a regular Si-O bond near the interface of HfO2/nitrided SiO2 on Si(001) (1.4 Å into the amorphous SiO2 from interface 2, the first interface of SiO2 with HfO2, total charge 0, reaction: among the atoms of Si-O + a free H atom, a step that breaks Hf-O and Hf-O and forms Hf-O, Hf-O, Hf-O and O-H) was studied in DFT (r2SCAN) (remark: one path at one site in one model; a more direct path may be much lower; the path may cross electronic states; may include a change elsewhere in the stack; not checked against measurements), where its saddle-point energy relative to the neutral site and a free H atom equals 0.94 eV.